Computed values

0.25 ML O(hcp)/Ru(0001)-(2×2), surface Ru atom (bonded to H and 9 Ru; 1.2 Å below the adsorbate-free surface's top heavy atom; one of 2 alike) beside reacted AsH3 (split into As (on Ru) and 3 × H (on Ru)), coverage 0.99 per nm²
functional: PBEsol ΔSCF on r²SCAN+rVV10 geometries
remark: its lab check passed, but had no case like this; other products may be lower
Fermi-referenced Ru 3d5/2 XPS binding energy calibrated to a single measured peak: 279.55 eV
Ru 3d5/2 core-level shift with respect to the substrate line: -0.44 eV